DFT results

- an O vacancy near the interface of amorphous Al2O3 on bixbyite In2O3(001), 1.9 Å into the amorphous Al2O3 from interface 1, at a site bonded to 3 Al: r2SCAN (remark: one site in one model; one charge is only metastable; includes a wider rearrangement of the stack; not converged with the cell's size; a lower structure may be missing; the same calculation in HSE06 missed its lab check) (+2/0) charge-transition level measured from the valence-band top of bixbyite In2O3 3.59 eV